Computed values

A Ga atom (neighbours O at 1.76, 1.88 and 1.89 Å; nearest metal Ga at 2.88 Å; 1.39 Å from the defect) with the most spin in its sphere at an O vacancy (charge +1; the missing O was bonded to 2 Ga and 1 Zn; nearest metals Ga at 1.4 Å, Ga at 1.8 Å, Zn at 2.6 Å, Ga at 3.5 Å and Zn at 3.6 Å) in amorphous oxide of Ga and Zn in the atomic ratio 2:1 was studied in HSE06 on r2SCAN geometries (remark: a learned potential made the glass; this form is never the stable one in HSE06), where its l = 0 component of the spin population in the atom's PAW augmentation sphere equals 0.053 electrons, its p-orbital spin population in the atom's PAW sphere equals 0.085 electrons and its d-projected spin population within the atomic PAW sphere equals 0.016 electrons.
A Zn atom (neighbours O at 1.94, 1.96 and 1.96 Å; nearest metal In at 2.77 Å; 2.12 Å from the defect) at an O vacancy (charge +1; the missing O was bonded to 2 In and 1 Zn; nearest metals In at 1.6 Å, Zn at 2.1 Å, In at 2.5 Å, In at 2.6 Å and Zn at 2.7 Å) in amorphous oxide of In and Zn in the atomic ratio 5:1 was studied in HSE06 on r2SCAN geometries (remark: a learned potential made the glass; it may ionize in a larger cell; this form is never the stable one in HSE06), where its l = 0 component of the spin population in the atom's PAW augmentation sphere equals 0.020 electrons, its p-orbital spin population in the atom's PAW sphere equals 0.028 electrons and its d-projected spin population within the atomic PAW sphere equals 0.013 electrons.
A Ga atom (neighbours O at 1.82, 1.82, 1.86 and 1.88 Å; nearest metal Ga at 2.99 Å; 4.59 Å from the defect) at an O vacancy (charge +1; the missing O was bonded to 1 In, 1 Ga and 1 Zn; nearest metals Ga at 1.6 Å, In at 2.0 Å, Zn at 2.4 Å, Zn at 3.2 Å and Zn at 3.3 Å) in non-crystalline In–Ga–Zn oxide with [In]:[Ga]:[Zn] = 1:1:2 was studied in r²SCAN (remark: a learned potential made the glass; this form is never the stable one in HSE06), where its l = 0 component of the spin population in the atom's PAW augmentation sphere equals 0.001 electrons, its p-orbital spin population in the atom's PAW sphere equals 0.001 electrons and its d-projected spin population within the atomic PAW sphere equals 0.001 electrons.
Within HSE06 on r2SCAN geometries, a Zn atom (neighbours O at 1.96, 1.96, 2.08 and 2.20 Å; H at 1.75 Å; nearest metal Ga at 2.84 Å; 1.75 Å from the defect) at an O vacancy holding two H (charge +1; as two H on metals; the missing O was bonded to 1 Ga and 2 Zn; nearest metals Zn at 1.7 Å, Zn at 2.6 Å, Ga at 3.5 Å, Zn at 3.5 Å and Zn at 3.5 Å) in amorphous InGaZnO4 (remark: a learned potential made the glass; this form is never the stable one in HSE06) is found to have a l = 0 component of the spin population in the atom's PAW augmentation sphere of 0.010 electrons, a p-orbital spin population in the atom's PAW sphere of 0.027 electrons and a d-projected spin population within the atomic PAW sphere of 0.031 electrons.
Within HSE06 on r2SCAN geometries, an O atom (neighbours Ga at 1.83 Å (which has 3 O), Ga at 1.90 Å (4 O), In at 2.48 Å (6 O); 3.06 Å from the defect) at an O vacancy holding one H (charge 0; as H on metal; the missing O was bonded to 1 In and 2 Ga; nearest metals Ga at 1.8 Å, Ga at 1.9 Å, In at 2.2 Å, Ga at 3.5 Å and Ga at 3.8 Å) in non-crystalline In–Ga–Zn oxide with [In]:[Ga]:[Zn] = 2:3:1 (remark: a learned potential made the glass; this form is never the stable one in HSE06) is found to have a l = 0 component of the spin population in the atom's PAW augmentation sphere of 0.004 electrons and a p-orbital spin population in the atom's PAW sphere of 0.073 electrons.
A Zn atom (neighbours O at 1.94, 1.98, 2.06 and 2.17 Å; nearest metal Zn at 2.72 Å; 5.45 Å from the defect) at an O vacancy holding one H (charge 0; as H on metal; the missing O was bonded to 1 Ga and 3 Zn; nearest metals Zn at 1.7 Å, Zn at 1.9 Å, Zn at 2.3 Å, Ga at 2.7 Å and Zn at 3.3 Å) in amorphous oxide of Ga and Zn in the atomic ratio 1:2 was studied in LAK on r2SCAN geometries (remark: a learned potential made the glass; this form is never the stable one in HSE06), where its l = 0 component of the spin population in the atom's PAW augmentation sphere equals 0.004 electrons, its p-orbital spin population in the atom's PAW sphere equals 0.003 electrons and its d-projected spin population within the atomic PAW sphere equals 0.002 electrons.
An H atom (neighbours Zn at 1.71 Å (which has 3 O), Zn at 1.82 Å (4 O), Zn at 2.12 Å (4 O); nearest O at 2.51 and 2.62 Å) at interstitial H (charge 0; as H on metal; nearest metals Zn at 1.7 Å, Zn at 1.8 Å, Zn at 2.1 Å, Zn at 3.0 Å and Zn at 3.1 Å) in amorphous In-Zn oxide (In:Zn = 1:5) was studied in LAK on r2SCAN geometries (remark: a learned potential made the glass; the structure isn't a minimum in HSE06; this form is never the stable one in HSE06), where its l = 0 component of the spin population in the atom's PAW augmentation sphere equals 0.111 electrons.
Within HSE06 on r2SCAN geometries, a Zn atom (neighbours O at 1.92, 1.93, 1.94 and 1.99 Å; nearest metal Ga at 3.01 Å; 4.82 Å from the defect) at an O vacancy (charge +1; the missing O was bonded to 2 Ga and 1 Zn; nearest metals Zn at 1.8 Å, Ga at 1.9 Å, Ga at 2.3 Å, Ga at 2.9 Å and Ga at 3.6 Å) in amorphous In-Ga-Zn oxide (In:Ga:Zn = 1:2:1) (remark: a learned potential made the glass; this form is never the stable one in HSE06) is found to have a l = 0 component of the spin population in the atom's PAW augmentation sphere of 0.003 electrons, a p-orbital spin population in the atom's PAW sphere of 0.003 electrons and a d-projected spin population within the atomic PAW sphere of 0.002 electrons.
An In atom (neighbours O at 2.05, 2.08, 2.14, 2.19 and 2.29 Å; nearest metal Zn at 2.97 Å; 2.9 Å from the defect) at interstitial H (charge 0; as H on metal; nearest metals Zn at 1.8 Å, Zn at 1.8 Å, In at 2.9 Å, In at 3.0 Å and Zn at 3.2 Å) in amorphous oxide of In and Zn in the atomic ratio 1:1 was studied in LAK on r2SCAN geometries (remark: a learned potential made the glass; the structure isn't a minimum in HSE06; this form is never the stable one in HSE06), where its l = 0 component of the spin population in the atom's PAW augmentation sphere equals -0.002 electrons, its p-orbital spin population in the atom's PAW sphere equals -0.003 electrons and its d-projected spin population within the atomic PAW sphere equals 0.000 electrons.
Within HSE06 on r2SCAN geometries, an In atom (neighbours O at 2.11, 2.14, 2.16, 2.20, 2.22 and 2.40 Å; nearest metal In at 3.16 Å; 2.77 Å from the defect) at interstitial H (charge 0; as H on metal; nearest metals Zn at 1.7 Å, In at 2.7 Å, In at 2.7 Å, In at 2.8 Å and In at 3.0 Å) in amorphous In-Ga-Zn oxide (In:Ga:Zn = 4:1:1) (remark: a learned potential made the glass; this form is never the stable one in HSE06) is found to have a l = 0 component of the spin population in the atom's PAW augmentation sphere of -0.002 electrons, a p-orbital spin population in the atom's PAW sphere of -0.002 electrons and a d-projected spin population within the atomic PAW sphere of 0.001 electrons.
An O atom (neighbours Ga at 1.82 Å (which has 3 O), Ga at 1.89 Å (4 O), In at 2.12 Å (6 O); 3.03 Å from the defect) at an O vacancy (charge +1; the missing O was bonded to 1 In and 2 Ga; nearest metals In at 2.1 Å, Ga at 2.2 Å, Ga at 2.4 Å, Ga at 3.2 Å and In at 3.8 Å) in amorphous In-Ga-Zn oxide (In:Ga:Zn = 3:2:1) was studied in LAK on r2SCAN geometries (remark: a learned potential made the glass; this form is never the stable one in HSE06), where its l = 0 component of the spin population in the atom's PAW augmentation sphere equals 0.008 electrons and its p-orbital spin population in the atom's PAW sphere equals 0.059 electrons.
Within LAK on r2SCAN geometries, a Zn atom (neighbours O at 1.91, 1.98 and 1.99 Å; nearest metal Ga at 2.71 Å; 2.99 Å from the defect) at an O vacancy holding one H (charge 0; as H on metal; the missing O was bonded to 2 Ga and 2 Zn; nearest metals Zn at 1.4 Å, Ga at 1.9 Å, Ga at 2.3 Å, Zn at 2.6 Å and Zn at 3.0 Å) in non-crystalline In–Ga–Zn oxide with [In]:[Ga]:[Zn] = 1:1:4 (remark: a learned potential made the glass; this form is never the stable one in HSE06) is found to have a l = 0 component of the spin population in the atom's PAW augmentation sphere of 0.044 electrons, a p-orbital spin population in the atom's PAW sphere of 0.060 electrons and a d-projected spin population within the atomic PAW sphere of 0.016 electrons.
An O atom (neighbours Ga at 1.83 Å (which has 3 O), Zn at 1.93 Å (4 O), Ga at 1.95 Å (6 O); 2.91 Å from the defect) at an O vacancy holding one H (charge 0; as H on metal; the missing O was bonded to 3 Ga; nearest metals Ga at 1.9 Å, Ga at 1.9 Å, Ga at 2.0 Å, Ga at 3.6 Å and Zn at 3.7 Å) in amorphous oxide of Ga and Zn in the atomic ratio 5:1 was studied in LAK on r2SCAN geometries (remark: a learned potential made the glass; this form is never the stable one in HSE06), where its l = 0 component of the spin population in the atom's PAW augmentation sphere equals 0.012 electrons and its p-orbital spin population in the atom's PAW sphere equals 0.128 electrons.
Within HSE06 on r2SCAN geometries, a Zn atom (neighbours O at 1.85 and 2.04 Å; nearest metal Ga at 2.76 Å; 2.39 Å from the defect) with the most spin in its sphere at an O vacancy holding one H (charge 0; as H on metal; the missing O was bonded to 2 Ga and 1 Zn; nearest metals Ga at 1.8 Å, Ga at 2.0 Å, Zn at 2.4 Å, Ga at 3.6 Å and Ga at 3.7 Å) in amorphous oxide of Ga and Zn in the atomic ratio 1:1 (remark: a learned potential made the glass; this form is never the stable one in HSE06) is found to have a l = 0 component of the spin population in the atom's PAW augmentation sphere of 0.153 electrons, a p-orbital spin population in the atom's PAW sphere of 0.076 electrons and a d-projected spin population within the atomic PAW sphere of -0.001 electrons.
A Zn atom (neighbours O at 1.98, 1.98, 1.99 and 2.06 Å; nearest metal Zn at 2.86 Å; 1.88 Å from the defect) at an O vacancy (charge +1; the missing O was bonded to 2 Ga and 2 Zn; nearest metals Ga at 1.8 Å, Zn at 1.9 Å, Ga at 2.4 Å, Zn at 2.4 Å and Ga at 3.5 Å) in amorphous In-Ga-Zn oxide (In:Ga:Zn = 1:3:6) was studied in LAK on r2SCAN geometries (remark: a learned potential made the glass; this form is never the stable one in HSE06), where its l = 0 component of the spin population in the atom's PAW augmentation sphere equals 0.000 electrons, its p-orbital spin population in the atom's PAW sphere equals 0.003 electrons and its d-projected spin population within the atomic PAW sphere equals 0.010 electrons.
An In atom (neighbours O at 2.11, 2.13, 2.13, 2.19, 2.19 and 2.52 Å; nearest metal Zn at 3.09 Å; 3.36 Å from the defect) at interstitial H (charge 0; as H on metal; nearest metals Zn at 1.7 Å, In at 2.4 Å, Zn at 2.8 Å, In at 2.9 Å and Zn at 3.1 Å) in amorphous oxide of In and Zn in the atomic ratio 1:2 was studied in LAK on r2SCAN geometries (remark: a learned potential made the glass; the structure isn't a minimum in HSE06; this form is never the stable one in HSE06), where its l = 0 component of the spin population in the atom's PAW augmentation sphere equals -0.002 electrons, its p-orbital spin population in the atom's PAW sphere equals -0.002 electrons and its d-projected spin population within the atomic PAW sphere equals 0.001 electrons.
An In atom (neighbours O at 2.02, 2.04, 2.05 and 2.08 Å; nearest metal Zn at 3.01 Å; 3.99 Å from the defect) at an O vacancy (charge +1; the missing O was bonded to 1 In, 2 Ga and 1 Zn; nearest metals In at 1.8 Å, Ga at 2.1 Å, Zn at 2.1 Å, Ga at 2.2 Å and In at 3.8 Å) in non-crystalline In–Ga–Zn oxide with [In]:[Ga]:[Zn] = 3:1:2 was studied in r²SCAN (remark: a learned potential made the glass; it may ionize in a larger cell; this form is never the stable one in HSE06), where its l = 0 component of the spin population in the atom's PAW augmentation sphere equals 0.004 electrons, its p-orbital spin population in the atom's PAW sphere equals 0.001 electrons and its d-projected spin population within the atomic PAW sphere equals 0.000 electrons.
Within LAK on r2SCAN geometries, an In atom (neighbours O at 2.10, 2.13, 2.13, 2.16 and 2.27 Å; nearest metal Ga at 3.26 Å; 5.17 Å from the defect) at an O vacancy (charge +1; the missing O was bonded to 1 Ga and 2 Zn; nearest metals Zn at 1.6 Å, Ga at 2.0 Å, Zn at 2.2 Å, Ga at 3.2 Å and In at 3.6 Å) in amorphous In-Ga-Zn oxide (In:Ga:Zn = 1:4:1) (remark: a learned potential made the glass; this form is never the stable one in HSE06) is found to have a l = 0 component of the spin population in the atom's PAW augmentation sphere of 0.003 electrons, a p-orbital spin population in the atom's PAW sphere of 0.002 electrons and a d-projected spin population within the atomic PAW sphere of 0.001 electrons.
Within HSE06 on r2SCAN geometries, an In atom (neighbours O at 2.09, 2.13, 2.15, 2.19, 2.24 and 2.47 Å; nearest metal In at 3.27 Å; 5.08 Å from the defect) at an O vacancy (charge +1; the missing O was bonded to 4 In; nearest metals In at 2.0 Å, In at 2.3 Å, In at 2.4 Å, In at 2.8 Å and In at 4.0 Å) in amorphous form of In<sub>2</sub>O<sub>3</sub> (remark: a learned potential made the glass; it may ionize in a larger cell; this form is never the stable one in HSE06) is found to have a l = 0 component of the spin population in the atom's PAW augmentation sphere of 0.004 electrons, a p-orbital spin population in the atom's PAW sphere of 0.003 electrons and a d-projected spin population within the atomic PAW sphere of 0.002 electrons.
Within HSE06 on r2SCAN geometries, an O atom (neighbours Ga at 1.84 Å (which has 4 O), Ga at 1.88 Å (4 O), Zn at 1.96 Å (5 O); H at 2.25 Å; 2.25 Å from the defect) at interstitial H (charge 0; as H on metal; nearest metals Zn at 1.6 Å, In at 2.2 Å, Ga at 2.5 Å, Ga at 3.1 Å and Ga at 3.2 Å) in non-crystalline In–Ga–Zn oxide with [In]:[Ga]:[Zn] = 1:3:2 (remark: a learned potential made the glass; the structure isn't a minimum in HSE06; this form is never the stable one in HSE06) is found to have a l = 0 component of the spin population in the atom's PAW augmentation sphere of 0.002 electrons and a p-orbital spin population in the atom's PAW sphere of 0.169 electrons.
A Ga atom (neighbours O at 1.80, 1.82, 1.83 and 1.85 Å; nearest metal Ga at 3.01 Å; 4.52 Å from the defect) at interstitial H (charge 0; as unbonded H; nearest metals Ga at 2.4 Å, Ga at 2.7 Å, Ga at 2.8 Å, Ga at 2.9 Å and Ga at 3.0 Å) in amorphous form of Ga<sub>2</sub>O<sub>3</sub> was studied in HSE06 on r2SCAN geometries (remark: a learned potential made the glass; this form is never the stable one in HSE06), where its l = 0 component of the spin population in the atom's PAW augmentation sphere equals 0.001 electrons, its p-orbital spin population in the atom's PAW sphere equals 0.002 electrons and its d-projected spin population within the atomic PAW sphere equals 0.000 electrons.
Within LAK on r2SCAN geometries, an O atom (neighbours Ga at 1.88 Å (which has 4 O), Ga at 1.92 Å (3 O), Ga at 1.96 Å (5 O); 2.39 Å from the defect) at an O vacancy (charge +1; the missing O was bonded to 1 In and 2 Ga; nearest metals Ga at 1.5 Å, Ga at 2.5 Å, In at 2.6 Å, In at 3.4 Å and Ga at 3.6 Å) in amorphous oxide of In and Ga in the atomic ratio 1:5 (remark: a learned potential made the glass; this form is never the stable one in HSE06) is found to have a l = 0 component of the spin population in the atom's PAW augmentation sphere of 0.009 electrons and a p-orbital spin population in the atom's PAW sphere of 0.054 electrons.
Within r²SCAN, an In atom (neighbours O at 2.06, 2.11, 2.14, 2.16 and 2.20 Å; nearest metal In at 3.20 Å; 4.74 Å from the defect) at an O vacancy (charge +1; the missing O was bonded to 3 In and 1 Ga; nearest metals In at 1.9 Å, Ga at 2.0 Å, In at 2.7 Å, In at 2.7 Å and In at 3.6 Å) in amorphous In-Ga-Zn oxide (In:Ga:Zn = 3:1:1) (remark: a learned potential made the glass; this form is never the stable one in HSE06) is found to have a l = 0 component of the spin population in the atom's PAW augmentation sphere of 0.003 electrons, a p-orbital spin population in the atom's PAW sphere of 0.001 electrons and a d-projected spin population within the atomic PAW sphere of 0.001 electrons.
An In atom (neighbours O at 2.15, 2.17, 2.18, 2.20, 2.22 and 2.25 Å; nearest metal Zn at 2.98 Å; 4.58 Å from the defect) at interstitial H (charge 0; as H on metal; nearest metals Zn at 1.8 Å, Ga at 2.6 Å, Zn at 2.8 Å, In at 2.8 Å and In at 3.1 Å) in non-crystalline In–Ga–Zn oxide with [In]:[Ga]:[Zn] = 4:2:3 was studied in HSE06 on r2SCAN geometries (remark: a learned potential made the glass; the structure isn't a minimum in HSE06; this form is never the stable one in HSE06), where its l = 0 component of the spin population in the atom's PAW augmentation sphere equals 0.002 electrons, its p-orbital spin population in the atom's PAW sphere equals 0.003 electrons and its d-projected spin population within the atomic PAW sphere equals 0.002 electrons.